First-principles data

compound  case  functional  remark  log10 k_ads→TS (k in s⁻¹) at 300 °C  log10 k_ads→TS (k in s⁻¹) at 400 °C
OH-terminated α-cristobalite SiO2(101), 4.9 single SiOH/nm²  reaction O-Hf(C5H5)(NMe2)2* + H2S → O-Hf(C5H5)(NMe2)(SH)* + HNMe2 (co-reactant's ligand exchange; following O-H* + HfCp(NMe2)3 → O-Hf(C5H5)(NMe2)2* + HNMe2; the grafted Hf is bonded to one O of the surface), cell cross-section 1.63 nm² parallel to the surface  transition-state theory on HSE06-D3(BJ)//r2SCAN+rVV10  r2SCAN+rVV10 missed its lab check on barriers; a lower path may exist  7.1  7.9